DFT results

(110)-oriented half-Heusler TiPdSn surface, slab: large by BEEF-vdW, on RPBE's structures => adsorption energy of NH3 by BEEF-vdW -1.12 eV